First-principles data

Task: estimate the N12-SX result for an isolated sheet of SnAt2 [No. 186] (3 layers).
Answer: calculated smallest direct gap 1.832 eV and hole mass (harmonic mean over directions) 2.382 m_e